Computed values

clean copper (111) surface, inhibitor layer of trimethoxy(propyl)silane (bound by Si(nPr)(OMe)3 → SiC6H15O3* + ½ H2), 1.48 nm² cell by RPBE//r²SCAN+rVV10 (remark: r2SCAN+rVV10 missed its lab check on layers' densities and losses; this layer may not form) → reaction energy per added molecule (from 0 to 0.7 per nm²) 2.03 eV, reaction energy per added molecule (from 0.7 to 1.3 per nm²) 2.12 eV
methylated amorphous SiO2 (a model of SiOCH), with 2.8 Si-CH3 and 1.4 OH per nm², inhibitor layer of butyltrihydroxysilane (bound by Si(nBu)(OH)3 → SiC4H11O3* + H*, opening a bond of the surface), 1.45 nm² cell by rev-vdW-DF2//r²SCAN+rVV10 (remark: r2SCAN+rVV10 missed its lab check on layers' densities and losses; one patch of a glass that a learned potential made; the slab may have a lower form) → reaction energy per added molecule (from 0 to 0.7 per nm²) -1.54 eV, reaction energy per added molecule (from 0.7 to 1.4 per nm²) -1.71 eV, reaction energy per added molecule (from 1.4 to 2.1 per nm²) -1.59 eV, reaction energy per added molecule (from 2.1 to 2.8 per nm²) -1.35 eV